[DD-r²SCAN] monoclinic HfO2 (P21/c), La on Hf's site, net spin 1 μB at charge 0 and 0 μB at charge -1 (remark: such barriers missed their lab check, and real ones can be far lower): classical capture barrier from the configuration-coordinate curves (electron capture at charge 0) = 1.68 eV